## PtMg5 (P-62m, #189)
DFT-r2SCAN results
width of the hyperbolic region: 0.00 eV
average interband contribution to Im(ε) in the 800–2500 nm range: 30

## Bi2SrSb (P4/mmm, #123)
r²SCAN+rVV10 results
width of the hyperbolic region: 0.00 eV
average interband contribution to Im(ε) in the 800–2500 nm range: 49

## Cu10ScSr (Pmmm, #47)
DFT-r2SCAN results
width of the hyperbolic region: 0.00 eV
average interband contribution to Im(ε) in the 800–2500 nm range: 33

## AlPt4Sc3 (P4/mmm, #123)
DFT-r2SCAN results
width of the hyperbolic region: 0.00 eV
average interband contribution to Im(ε) in the 800–2500 nm range: 28

## Zn2Hf8C3N3 (P-3m1, #164)
DFT-r2SCAN results
width of the hyperbolic region: 0.00 eV
average interband contribution to Im(ε) in the 800–2500 nm range: 35

## Ga2La8Sb (C2/m, #12)
DFT-r2SCAN results
width of the hyperbolic region: 0.00 eV
average interband contribution to Im(ε) in the 800–2500 nm range: 49

## Zn4Pd3Mg2 (C2/m, #12)
DFT-r2SCAN results
width of the hyperbolic region: 0.00 eV
average interband contribution to Im(ε) in the 800–2500 nm range: 36

## Au3Bi (R-3m)
DFT-r2SCAN results
width of the hyperbolic region: 0.00 eV
average interband contribution to Im(ε) in the 800–2500 nm range: 41

## Cs2Zn3ScF12 (R-3m)
DFT-r2SCAN results
width of the hyperbolic region: 0.55 eV
average interband contribution to Im(ε) in the 800–2500 nm range: 1.5

## Al4CuPd3 (P4/mmm, #123)
DFT-r2SCAN results
width of the hyperbolic region: 0.00 eV
average interband contribution to Im(ε) in the 800–2500 nm range: 20

## GaRh4Sb (Cmcm, #63)
DFT-r2SCAN results
width of the hyperbolic region: 0.00 eV
average interband contribution to Im(ε) in the 800–2500 nm range: 45

## Pd4Ca2GeP3 (P-4m2, #115)
DFT-r2SCAN results
width of the hyperbolic region: 0.00 eV
average interband contribution to Im(ε) in the 800–2500 nm range: 32

## PtMg2LaGe (I4mm, #107)
DFT-r2SCAN results
width of the hyperbolic region: 0.00 eV
average interband contribution to Im(ε) in the 800–2500 nm range: 17

## Ni2Zr2Hf (P4/mbm, #127)
DFT-r2SCAN results
width of the hyperbolic region: 0.00 eV
average interband contribution to Im(ε) in the 800–2500 nm range: 56

## Y2Pd3PtSi4 (P-4m2)
DFT-r2SCAN results
width of the hyperbolic region: 0.00 eV
average interband contribution to Im(ε) in the 800–2500 nm range: 26

## SrAgIn5 (P4/mmm)
DFT-r2SCAN results
width of the hyperbolic region: 0.00 eV
average interband contribution to Im(ε) in the 800–2500 nm range: 48

## SnAu2MgBa (I-4m2, #119)
DFT-r2SCAN results
width of the hyperbolic region: 0.00 eV
average interband contribution to Im(ε) in the 800–2500 nm range: 29

## La3Ir2Ga4 (C2/m)
DFT-r2SCAN results
width of the hyperbolic region: 0.00 eV
average interband contribution to Im(ε) in the 800–2500 nm range: 36

## InLaSr2 (P4mm, #99)
DFT-r2SCAN results
width of the hyperbolic region: 0.00 eV
average interband contribution to Im(ε) in the 800–2500 nm range: 31

## GaCu11La (C2/m, #12)
DFT-r2SCAN results
width of the hyperbolic region: 0.00 eV
average interband contribution to Im(ε) in the 800–2500 nm range: 60

## PtRh4V (Cmmm, #65)
DFT-r2SCAN results
width of the hyperbolic region: 0.00 eV
average interband contribution to Im(ε) in the 800–2500 nm range: 99

## Cu3Zn4Al (C2/m)
DFT-r2SCAN results
width of the hyperbolic region: 0.00 eV
average interband contribution to Im(ε) in the 800–2500 nm range: 16

## Zn6PdBa (P4/mmm, #123)
DFT-r2SCAN results
width of the hyperbolic region: 0.00 eV
average interband contribution to Im(ε) in the 800–2500 nm range: 47

## SnIn5Pd6 (Cmmm, #65)
DFT-r2SCAN results
width of the hyperbolic region: 0.00 eV
average interband contribution to Im(ε) in the 800–2500 nm range: 17